* Nb$_4$SiSe$_4$, 2D form: PBE0@PBE (remark: doubtful: the step to a band edge, which was taken from another method's bands, may not hold here) conduction band minimum below the vacuum level 4.82 eV
* In$_2$Ga$_2$SSe$_3$, 2D form, in-plane ε$_{xx}$ = ε$_{yy}$ = +1.2%: PBE (remark: doubtful) conduction band minimum below the vacuum level 4.71 eV
* ZnSnO$_2$, 2D form: PBEsol (remark: doubtful) conduction band minimum below the vacuum level 2.04 eV
* GeSb$_2$Te$_4$, 2D form: PBEsol (remark: doubtful) conduction band minimum below the vacuum level 3.91 eV